Calculated properties

crystal	symmetry	system	functional	remark	result
tetragonal Ca2NbPt3Ge4	#115	neutral missing Ge atom (site 1 of 3), cell size N_atoms = 30	optB88-vdW	-	density of states within about 0.4 eV of the Fermi level 0.489 states/eV per atom
rhombohedral Pt3Zn2 (10-11) surface	#166	9.7 Å thin film	DFT-r2SCAN	-	work function 4.90 eV
CaFeNiAs2	-	(100)-oriented film, ~8 Å thick, outermost As replaced by Sb	PBEsol+DMFT	-	largest lasting moment of a d shell in the paramagnet 2.077 μB; largest instantaneous moment of a d shell 2.395 μB
Sc2Pd2Ga	Immm	-	DFT-PBEsol	-	density of states within about 0.2 eV of the Fermi level 0.670 states/eV per atom; shear modulus (Hill average) 29.21 GPa; Young's modulus (Hill average) 81.05 GPa; Poisson's ratio (Hill average) 0.387; longitudinal speed of sound in a polycrystal 4.766 km/s; transverse speed of sound in a polycrystal 2.045 km/s
tetragonal TaIr3Al2	#123	neutral missing Ta atom, cell size N_atoms = 24	DFT (LDA)	-	density of states within about 0.4 eV of the Fermi level 0.404 states/eV per atom
Sr2OPo	P4/nmm	-	DFT-HSE06	-	computed band gap 2.64 eV
monoclinic ZrTi3Ge3Si5	#3	Ga on the Ge site (next to 2 Ge, 7 Si, 3 Ti and 2 Zr), 1 out of 9	DFT (LDA)	doubtful: it includes the strain energy of another functional's geometry	substitution energy 0.30 eV
zinc blende InAs	-	Sr on the In site, 1 out of 16	WC	-	computed gap between filled and empty levels 0.000 eV
LaIrZn	-	(11-20)-oriented film, ~11 Å thick, outermost Ir replaced by Pt	optB88-vdW	-	work function 3.13 eV
rhombohedral Ca2AgO6At	#146	neutral antisite At on the Ag sublattice, pure-element reservoirs, 40-atom supercell	DFT-PBEsol	-	defect formation energy -1.83 eV
spinel ZnGa2O4	Fd-3m	Bi substituting for Zn, 1 in 4	vdW-DF-cx	doubtful: it includes the strain energy of another functional's geometry	substitution energy 3.73 eV
NiAu4Cu3Sn4	Pmmm	neutral Sn interstitial, 24-atom cell, from the pure elements	SG4	doubtful: it includes the strain energy of another functional's geometry	defect formation energy 1.65 eV